Computed values

* NaSbSSe in R3m, No. 160: GGA-PBEsol (remark: without LO-TO splitting) ω_max(Γ) 235 cm-1